Formula; Symmetry; Case; Theory; Remark; Result
HfO2 on Si(001); -; "added O atom (bonded to 1 H at 0.98 Å and 1 Si at 1.64 Å with an angle of 115°; 0.6 Å into the amorphous HfO2 from the interface) at a Si dangling bond (backed by two Si and one O) with added OH (charge 0; 0.4 Å into the amorphous HfO2 from the interface) in a stack"; r2SCAN ΔSCF on HSE06 geometries; "atoms' shifts narrowly missed their lab check; one small model of the interface"; core-level O 1s binding-energy shift (relative to the mean line inside the amorphous HfO2 without the defect) 1.22 eV
gaseous SiMe(OEt)2; -; name: diethoxo(methyl)silicon; binary-encounter-Bethe (BEB) theory on G0W0 levels//ωB97X-D3(BJ); not checked against measurements; "electron-impact ionization rate coefficient (Maxwellian electrons, kT = 2 eV) 5.7e-16 m³/s; electron-impact ionization rate coefficient (Maxwellian electrons, kT = 3 eV) 4.2e-15 m³/s; electron-impact ionization rate coefficient (Maxwellian electrons, kT = 5 eV) 2.7e-14 m³/s; electron-impact ionization rate coefficient (Maxwellian electrons, kT = 10 eV) 1.4e-13 m³/s"
isolated Cr atom on free-standing monolayer 1H-MoS2 stretched biaxially by 2%, with two closest-spaced S vacancies on opposite faces; -; transition state for permeation through the layer; r2SCAN+rVV10; the top is a crossing of two electronic states; "distance from the sheet's mid-plane 0.26 Å; Bader charge of Cr 0.26 e; Hirshfeld moment of Cr 1.42 μB; net spin moment 0.0 μB; shortest Cr-Mo distance 2.09 Å; deformation energy of the sheet 2.31 eV"
the gas-phase ligand exchange YCl3 + Al(C2H5)3 → Y(C2H5)Cl2 + Al(C2H5)2Cl; -; -; ωB97M-V//ωB97X-D3(BJ); not checked against measurements; "reaction enthalpy at 298 K 48.4 kJ/mol; Gibbs energy of reaction at 100 °C and 1 bar 42.9 kJ/mol; Gibbs energy of reaction at 200 °C and 1 bar 41.1 kJ/mol; Gibbs energy of reaction at 300 °C and 1 bar 39.3 kJ/mol; Gibbs energy of reaction at 400 °C and 1 bar 37.3 kJ/mol"
an O vacancy with added F near the interface of amorphous La2O3 on amorphous SiO2; -; 0.5 Å into the amorphous La2O3 from interface 1; r2SCAN; "one site in one model; includes a wider rearrangement of the stack; the same calculation in HSE06 missed its lab check"; transition level above valence band of amorphous La2O3 (+1/-1) 2.73 eV
GaN(10-10) surface with each top-layer Ga capped by one NH2 and each top-layer N by one H; -; band of the scissor of NH2 bonded to Ga (4 modes per cell) at the reacting site before the step N-H* + HfCl4 → N-HfCl3* + HCl, cell area 1.0 nm²; r2SCAN+rVV10; -; "harmonic wavenumber (intensity-weighted mean) 1558 cm-1; harmonic wavenumber with D in place of H 1146 cm-1"
a-InGaZnO4 surface at a coverage of 6.9 OH/nm²; -; band of the Si-O stretch of O bonded to Ga and Si (one mode per cell) at the reacting site after the step O-H* + Si(OEt)4 → O-Si(OEt)3* + EtOH, cell area 1.2 nm²; rev-vdW-DF2; "not checked against measurements; one small patch, and a learned potential made the glass; the product may have lower forms"; infrared intensity (per cell, field normal to the surface) 110 km/mol
TiB2; P6/mmm; Cl_i migration, in the (001) plane, along the fastest direction, HCl and H2 at 1 bar each, hypothetical dilute solid solution with no compound phases; RPBE + harmonic transition-state theory on rescaled r2SCAN geometries and vibrations; "not checked against measurements; one hop wasn't confirmed by a DFT saddle, so a barrier may be higher"; "log10 of the permeability in atoms/(m s) (100 °C) -170.4; log10 of the permeability in atoms/(m s) (400 °C) -86.9; log10 of the permeability in atoms/(m s) (800 °C) -48.1"
an O vacancy holding two H in amorphous In-Zn oxide (In:Zn = 1:2); -; mean over sites; HISS + transition-state theory with r2SCAN prefactors; "a learned potential made the glass; not checked against measurements; a larger cell would probably lower r2SCAN's barrier at some sites"; log10 of the lowest-barrier hop's rate per second (charge 0, from two H on metals to one H on metal and a hydroxyl, at 250 °C) 0.5
amorphous ZrO2 on amorphous Al2O3; -; "O atom (bonded to 3 Al at 1.76 to 1.90 Å; 2.6 Å from the defect's centre; 3.0 Å into the amorphous Al2O3 from the interface) at interstitial H (charge -1; 3.1 Å into the amorphous Al2O3 from the interface) in a stack"; PBEsol ΔSCF on HSE06 geometries; "atoms' shifts narrowly missed their lab check; one small model of the interface; includes a wider rearrangement of the stack; includes this model's interface dipole"; "core-level O 1s binding-energy shift (relative to the mean line inside the amorphous ZrO2 without the defect) 0.69 eV; initial-state part of the O 1s shift (relative to the mean line inside the amorphous ZrO2 without the defect) -0.35 eV; final-state (screening) part of the O 1s shift (relative to the mean line inside the amorphous ZrO2 without the defect) 1.04 eV"
gaseous Ni(OH)(hfac); -; name: (hexafluoroacetylacetonato)(hydroxo)nickel; G0W0@ωB97X-D3(BJ)//ωB97X-D3(BJ); not checked against measurements; "binding energy of occupied level 13 (counted from the highest, with levels of like energy grouped) 13.0 eV; binding energy of occupied level 14 (counted from the highest, with levels of like energy grouped) 13.1 eV; binding energy of occupied level 15 (counted from the highest, with levels of like energy grouped) 13.4 eV; binding energy of occupied level 16 (counted from the highest, with levels of like energy grouped) 14.4 eV; binding energy of occupied level 17 (counted from the highest, with levels of like energy grouped) 14.5 eV; binding energy of occupied level 18 (counted from the highest, with levels of like energy grouped) 14.6 eV"
the aqueous cleavage of the Si-Si bond of SiH(OH)2-SiH3 (a cluster model of silicon) by water (helped by NH3); -; 3 further explicit waters, etchant at 1 mol/L, associative path; r2SCAN-D4/SMD//B3LYP-D4; this method missed its lab check; Gibbs energy of the product complex relative to the separated reactants (25 °C) -108.4 kJ/mol
low-cristobalite SiO2(101) (single-silanol coverage: 4.9 nm⁻²); -; "band of the O-H stretch of weakly hydrogen-bonded OH bonded to Si (one mode per cell) at the reacting site before the step O-Ru(EtCp)* + N2H4 → O-Ru(NHNH2)* + EtCpH (earlier: Ru(EtCp)(dmpd) binds at O-H and loses dmpd as Hdmpd; dmpd = 2,4-dimethylpentadienyl), cell area 1.6 nm²"; PBEsol; "not checked against measurements; another conformer than in r2SCAN+rVV10; rough, from few k-points"; infrared intensity (per cell, summed over both in-plane directions) 520 km/mol
ordered Hf0.5Zr0.5O2; Pc; H at an interstitial site neighboring Y replacing Zr (H_i–Y_Zr), ordered alloy, lowest-energy configuration for each charge state; r2SCAN; not checked against measurements; "lowest principal value of the elastic dipole (positive if it expands the crystal) (charge -2, Fermi level at the valence band top) 4.2 eV; middle principal value of the elastic dipole (positive if it expands the crystal) (charge -2, Fermi level at the valence band top) 11.0 eV; highest principal value of the elastic dipole (positive if it expands the crystal) (charge -2, Fermi level at the valence band top) 22.3 eV"
o-HfO2; Pca2_1; O vacancy neighboring Mg replacing Hf (V_O–Mg_Hf), charge +1, spin 1/2, on the O site with 3 Hf at a mean 2.10 Å, about C1 symmetry, nucleus: O with 3 Hf at 2.04 to 2.23 Å, 2.56 Å from the atom with the most spin; r2SCAN on HSE06 geometries; "this charge is never the stable one; the electron may be partly the host's own; in a test radical the isotropic part was over 25% off the all-electron value"; "isotropic ¹⁷O hyperfine coupling a -19.7 MHz; axial ¹⁷O hyperfine coupling b (A∥ = a + 2b) -17.8 MHz"
bare Mo(110); -; "surface Mo atom (bonded to 10 Mo, and to 2 C and Co of the adsorbate; 0.1 Å below the adsorbate-free surface's top heavy atom; one of 2 alike) beside intact adsorbed dicobalt hexacarbonyl tert-butylacetylene, coverage 0.65 per nm²"; PBEsol ΔSCF on r2SCAN+rVV10 geometries; "its lab check passed, but had no case like this; partly dissociated, with a bond stretched by over 18%"; "core-level Mo 3d5/2 binding energy (from the Fermi level, calibrated to one measured line) 227.40 eV; core-level Mo 3d5/2 binding-energy shift (relative to the substrate's own line) -0.50 eV"
reaction CH3* → CH2* + H* on Si-terminated C54-TiSi2(111) precovered with 10.3 CH3 per nm²; -; surface cell area 1.36 nm²; r2SCAN+rVV10//rev-vdW-DF2; "the same calculation in rev-vdW-DF2 missed its lab check on clean surfaces' barriers; the surface itself rearranges; the layer rearranges into a lower form than its reference; the layer has a lower arrangement that the search missed; counts from the reactant's rearranged layer; may include a further rebuilding of the surface"; activation barrier from the adsorbed reactant 0.97 eV
amorphous GeSe2 network; -; one H2O molecule; rev-vdW-DF2 on r2SCAN+rVV10 geometries; "not checked against measurements; a learned potential made the glass"; solution energy at the lowest site (from the free gas, negative if bound, median over 5 cells) -0.50 eV
reactant complex of the gas-phase abstraction Cu(iPr-amd) + O → Cu(CH3CH(CH3)NC(CH2)NCH(CH3)CH3) + OH; -; "triplet; iPr-amd: N,N'-diisopropylacetamidinate"; PBE0-D3(BJ)//ωB97X-D3(BJ); not checked against measurements; enthalpy at 298 K relative to the separated reactants -267.4 kJ/mol
non-polar orthorhombic (Pbcn) HfO2 with Gd on 12.5% of the cation sites and F on 6.25% of the anion sites; -; stress-free, one quasi-random Hf28Gd4O60F4 cell; r2SCAN+rVV10; -; volume per cation site 36.33 Å³
AlAs; -; Al vacancy (V_Al), total spin moment of 2 μB in the -1 charge state and 1 μB in the -2 charge state; DD-r2SCAN; "the spin is unsure; such values missed their lab check"; "vertical emission energy if radiative (electron capture at charge -1) 0.87 eV; vertical photoionization energy (electron release from charge -2) 1.46 eV; vertical emission energy if radiative (hole capture at charge -2) 0.89 eV; vertical photoionization energy (hole release from charge -1) 1.48 eV"
amorphous indium gallium zinc oxide with an atomic ratio of In:Ga:Zn = 1:4:1; -; O atom (bonded to 2 In and 1 Ga at 1.85 to 2.17 Å), defect-free, melt-quenched sample 6; r2SCAN; "such values missed their lab check; a learned potential made the glass"; "quadrupole coupling C_Q of ¹⁷O 5.07 MHz; field-gradient asymmetry η 0.53"
tetragonal SrTiO3; I4/mcm; Os on Ti's site, net spin 3 μB at charge +1 and 2 μB at charge 0; HISS; "depends on the cell's size; may include a distortion of the host itself; from an extrapolated curve; such barriers missed their lab check, and real ones can be far lower"; classical capture barrier from the configuration-coordinate curves (electron capture at charge +1) 0.00 eV
Ge; -; Ga-vacancy complex (V_Ge–Ga_Ge), lowest-energy configuration for each charge state; r2SCAN; the spin is unsure; "transition level above valence band (-1/-2) 0.29 eV; pressure coefficient of the transition level's height above the valence band (-1/-2) -3 meV/GPa; pressure coefficient of the transition level's depth below the conduction band (-1/-2) 50 meV/GPa"
CH3NC(CH3)NCH2 on the mixed aluminum/ruthenium-terminated RuAl (110) surface; -; -; rev-vdW-DF2; -; "shortest bond from adsorbate C to surface Ru 2.15 Å; shortest bond from adsorbate H to surface Ru 1.85 Å; shortest bond from adsorbate N to surface Al 1.94 Å; shortest bond from adsorbate N to surface Ru 2.15 Å; C-H bond length within the adsorbate 1.20 Å; longest C-N bond length within the adsorbate 1.47 Å"
elementary step Al(CH2CHCH2)I2* + * → AlI2* + CH2CHCH2* on Al-terminated NiAl(100); -; -; RPBE//rev-vdW-DF2; -; "activation barrier from the adsorbed reactant 0.32 eV; energy of the transition state relative to the gas-phase reactant -1.91 eV"
amorphous In-Ga-Zn oxide (In:Ga:Zn = 3:1:2); -; "O atom (bonded to 3 In and 1 Zn; 3.41 Å from the defect) at two interstitial H from a split H2 (charge 0; as one H on metal and a hydroxyl; the metals nearest to either H are Zn at 1.6 Å, Zn at 1.9 Å, Ga at 2.3 Å, Zn at 2.5 Å and In at 2.7 Å)"; r2SCAN; "not checked against measurements; a learned potential made the glass; includes a lasting rearrangement of the glass; with the core hole its sign may differ"; "initial-state O 1s binding-energy shift (relative to its element's mean in the defect-free film) -0.23 eV; initial-state O 1s binding-energy shift (relative to the same atom without the defect) 0.14 eV"
reaction cyclo[CH2CH2CH2CHCH2CH2CHCH]* → cod* + H* on Al/Cu-terminated θ-CuAl2(101); -; cod: 1,5-cyclooctadiene; rev-vdW-DF2; "this method missed its lab check; the barrier may be too low, as DFT didn't follow the whole path"; activation barrier from the adsorbed reactant 1.35 eV
hydroxylated α-Al2O3(0001) with 15.3 bridging OH per nm²; -; reaction O-H* + Ge(NMe2)4 → O-Ge(NMe2)3* + HNMe2 (first ligand exchange), 1.37 nm² supercell; rev-vdW-DF2//r2SCAN+rVV10; not checked against measurements; "adsorption energy before reaction (negative if bound) -0.97 eV; reaction energy (from the separated reactants to the separated products) -0.56 eV; reaction energy (from the separated reactants to the separated products, at the best site found) -0.66 eV; reaction energy (from the separated reactants to the adsorbed products, before desorption) -1.03 eV; desorption energy of the gaseous product 0.47 eV"
Si(111) capped by a monolayer of F, one on each topmost Si; -; etch step F2(g) → F (on a further Si) + F (on its neighbour Si and a further Si), with the surface's Si-Si parted (the first reaction of F2 near the Si-Si back bond of (*Si)3SiF), 1.15 nm² surface cell; transition-state theory on r2SCAN+rVV10; "this method missed its lab check on barriers; a structure isn't fully relaxed; another bond may react more easily"; "log10 of the rate of crossing the barrier in s⁻¹ (from the gas at 1 Torr, per free site, 25 °C) 1.3; log10 of the rate of crossing the barrier in s⁻¹ (from the gas at 1 Torr, per free site, 250 °C) 2.1; log10 of the rate of crossing the barrier in s⁻¹ (from the gas at 1 Torr, per free site, 600 °C) 2.7"
orthorhombic Sb2Se3; Pnma; P at an interstitial site (P_i); r2SCAN+rVV10; -; "distance from the P atom to its nearest neighbour, Se (charge +3) 2.23 Å; distance from the P atom to its nearest neighbour, Se (charge -1) 2.20 Å"
monoclinic P21/c HfO2 with 6.25% cation-site La doping and 1.56% of O sites vacant for charge compensation; -; -1% biaxial strain relative to the polar phase's (001) plane, lowest-energy orientation for this phase, one Hf30La2O63 SQS cell; LDA; not checked against measurements; energy relative to the polar Pca21 film -13.1 meV per formula unit